Calculated properties

At the r²SCAN-D4/SMD//B3LYP-D4 with 12 explicit outer waters level, the ligand substitution [Sn(H₂O)₅]²⁺ + C₂H₈N₂ ⇄ [Sn(C₂H₉N₂)(OH)(H₂O)₂]²⁺ + 2 H₂O in aqueous medium (ligand, in any protonation state: ethylenediamine) (remark: the same calculation in ωB97M-V/SMD missed its lab check; the method's mean absolute error on like measurements is 2.9 log units; a structure keeps a stray imaginary mode) shows a log10 of the stability constant at 25 °C of 8.3. At the r2SCAN level, an O atom (bonded to 4 Zn; 3.84 Å from the defect) at an O vacancy with one H 2.4 Å away (charge -1; as H on metal; the missing O was bonded to 1 In and 3 Zn; the metals nearest to the vacant site are In at 1.7 Å, Zn at 1.8 Å, Zn at 2.0 Å, Zn at 2.3 Å and In at 3.3 Å) in amorphous In-Zn mixed oxide with a molar In-to-Zn ratio of 1:3 (remark: such values missed their lab check; a learned potential made the glass; it may ionize in a larger cell; metals trap two of the electrons, and in HSE06 such forms are almost never as stable as charge +1) shows a ¹⁷O C_Q of 3.68 MHz and an electric-field-gradient (EFG) asymmetry η of 0.40. At the rev-vdW-DF2 level, the reaction Rh(EtCp)(chd)* + H* → Rh(chd)* + EtCpH* on Rh(111) precovered with 10.2 H per nm² (1.57 nm² cell, EtCpH: 1-ethylcyclopentadiene, chd: 1,3-cyclohexadiene) (remark: this method missed its lab check on clean surfaces' barriers; the path may rise further; only an estimate, as no saddle converged) shows an energy barrier measured from the isolated adsorbed reactants of 0.97 eV. According to rev-vdW-DF2, an ordered monolayer of the alcohol C8H18O (R-OH → RO* + H*, R = octyl, H* on a surface anion) on clean (100) facet of MgO (molecular coverage 3.79 nm⁻², 1 per periodic cell) (remark: this kind of calculation missed its lab check; such tilts were far too large; protons moved, so the layer isn't quite the equation's product) has a θ_tilt of the chains (vs surface normal) of 49 °. According to r2SCAN, a regular Ge-Ge bond near the GeO₂/Ge(001) interface with an F atom added (1.1 Å from interface 1 on the Ge side) (remark: one site in one model; not checked against measurements) has a F binding energy for a Fermi level at the top of the Ge valence band, measured from interstitial F lying 7.5 Å into the Ge (positive means bound) of 0.74 eV, a binding energy EB (reference: F interstitial 7.5 Å into the Ge, EF = (EC + EV)/2 in Ge, positive means bound) of 0.58 eV and a binding energy relative to interstitial F at a depth of 7.5 Å in the Ge (positive if bound) with the Fermi level at the Ge conduction band minimum of 0.58 eV. At the r²SCAN+rVV10//rev-vdW-DF2 level, the reaction Ru(dmbd)(CO)3(g) + Al(C2H5)3(g) → RuAl(s) + dmbd(g) + 3 C2H4(g) + 3 CO(g) + 3/2 H2(g) (dmbd: 2,3-dimethylbutadiene) (remark: this method missed its lab check, putting depositions too far uphill) shows a reaction energy (electronic) of 4.65 eV, a ΔG_rxn (200 °C, each gas at 1 bar) of -0.19 eV, a ΔG_rxn (300 °C, each gas at 1 bar) of -1.07 eV and a ΔG_rxn (400 °C, each gas at 1 bar) of -1.94 eV. At the r²SCAN ΔSCF on r²SCAN+rVV10 geometries level, a C atom (bonded to 3 H and C; one of 6 alike) of intact adsorbed SiH2(NHtBu)2 on Ru(0001) with 1 ML of H in fcc sites (0.63 nm⁻² coverage) (remark: not checked against measurements; at best metastable, as a reacted form is lower) shows an initial-state part of the C 1s shift (relative to C bonded to 3 H and C in gaseous SiH2(NHtBu)2, after adding the adsorbate-free surface's work function) of 0.89 eV. At the LAK on r²SCAN geometries level, an O atom (bonded to 2 In and 1 Ga; 3.30 Å from the defect) at an O vacancy (charge 0; the missing O was bonded to 2 In and 1 Ga; nearest metals In at 1.7 Å, In at 1.9 Å, Ga at 2.6 Å, Ga at 3.1 Å and Ga at 3.4 Å) in amorphous In-Ga-Zn oxide (In:Ga:Zn = 3:2:1) (remark: such values missed their lab check; a learned potential made the glass) shows a ¹⁷O C_Q of 4.19 MHz. According to r²SCAN with semicore states, a Ga atom (bonded to 4 O at 1.85 to 1.92 Å) in amorphous In-Ga-Zn oxide (In:Ga:Zn = 1:3:6) (defect-free, quenched sample 6) (remark: such values missed their lab check; a learned potential made the glass) has a ⁷¹Ga quadrupole coupling C_Q (eQV_zz/h) of 23.8 MHz. According to r²SCAN+rVV10, the band of the C-C stretch of CH bonded to two C and Ru (mixed with the bend of CH bonded to two C and Ru; C-C stretch of CH2 bonded to two C; the higher in wavenumber of 2 such; one mode per cell) at the reacting site before the step O-Ru(EtCp)* + N2H4 → O-Ru(NHNH2)* + EtCpH (earlier: Ru(EtCp)(dmpd) binds at O-H and loses dmpd as Hdmpd; dmpd = 2,4-dimethylpentadienyl) on α-cristobalite SiO2(101) with 4.9 single silanols per nm² (1.6 nm² cell) (remark: not checked against measurements) has an absolute IR intensity A per cell (E-field perpendicular to the surface) of 0.9 km/mol. According to r2SCAN, a (101̄0)-oriented surface of Ni₂Al₃ (space group #164) (D513 structure, 17.3 Å slab, relaxed in the 1×1 cell, cut between atomic planes 1.16 Å apart, with Al outermost on one side and Ni and Al on the other, on the side cut with Al outermost, for the Al atom 2.30 Å below the outermost atom) has an outward relaxation relative to the bulk-terminated position of -0.06 Å, a lateral displacement relative to the bulk-terminated position of 0.00 Å, a QTAIM atomic charge of 1.73 e and a minimum Al-Ni distance of 2.422 Å. At the rev-vdW-DF2 level, SiH₃N(CH₃)₂* on CO-precovered Si-terminated t-WSi₂(112) (9.6 CO per nm²) (slab cell with a surface area of 1.24 nm²) (remark: the surface itself rearranges; the layer rearranges into a lower form than its reference; an adsorbed state may be short-lived; the layer has a lower arrangement that the search missed; the search may have missed a lower arrangement of the layer; may include a further rebuilding of the surface; the layer is metastable) shows a net atoms-in-molecules (AIM) charge of the adsorbate of 0.17 e, an adsorption-induced work function change of -1.21 eV and an ω_max of the adsorbate (harmonic) of 3037 cm-1.